{"compound": "bilayer of GaSe-type Ga2SSe (Se-Ga-Ga-S from the bottom) on PtSe2 with its upper layer shifted 5/6 of the cell's long diagonal from AbC CaaC stacking", "system": "sites lettered bottom to top, anions in capitals, strained to a common lattice, AbC AbbA at 1/3", "method": "r2SCAN+rVV10", "remark": "not checked against measurements", "energy relative to AbC AbbA stacking [meV per unit cell]": 40.61, "interlayer spacing between the facing atomic planes [Å]": 3.600, "electrostatic potential step (vacuum above minus below) [mV]": -123.9}
{"compound": "bilayer of GaSe-type Ga2SSe (Se-Ga-Ga-S from the bottom) on ZrS2 midway between AbC AbbA and AbC BccB stacking", "system": "stacking order: bottom → top, anions: uppercase, in-plane lattices: strained to match", "method": "LDA", "remark": "not checked against measurements", "energy relative to AbC AbbA stacking [meV per unit cell]": 25.08, "interlayer spacing between the facing atomic planes [Å]": 3.052, "electrostatic potential step (vacuum above minus below) [mV]": -60.4}
{"compound": "bilayer of GaSe-type Ga2SSe (S-Ga-Ga-Se from the bottom) on SnS2 with its upper layer shifted 7/12 of the cell's long diagonal from AbC CaaC stacking", "system": "sites lettered bottom to top, anions in capitals, strained to a common lattice, AbC AbbA at 1/3", "method": "r2SCAN+rVV10", "remark": "not checked against measurements", "energy relative to AbC AbbA stacking [meV per unit cell]": 7.85, "interlayer spacing between the facing atomic planes [Å]": 3.188, "electrostatic potential step (vacuum above minus below) [mV]": 246.3}
{"compound": "a parallel bilayer of GaSe-type AlS on HfS2 in AbC BccB stacking", "system": "sites lettered from the bottom, anions in capitals, strained to a common lattice", "method": "rev-vdW-DF2", "remark": "not checked against measurements", "energy relative to AbC AbbA stacking [meV per unit cell]": 14.51, "interlayer spacing between the facing atomic planes [Å]": 3.136, "electrostatic potential step (vacuum above minus below) [mV]": 28.8, "interlayer shear mode of rigid layers [cm-1]": 14.5, "interlayer breathing mode of rigid layers [cm-1]": 37.0}